Within ωB97M-V/SMD//B3LYP-D4, the third transition state in the aqueous cleavage of the Si-F bond of SiH2(SiH3)-F (a cluster model of silicon after a halogen's etch) by water (3 further explicit waters, in pure water, associative path; at this point: Si-F breaks and 2 H transfers) is found to have a Wiberg bond index of the Si–F bond to the leaving group of 0.29, an IAO-derived charge of the silicon center of 0.89 e and an IAO-derived partial atomic charge on the F being displaced of -0.66 e.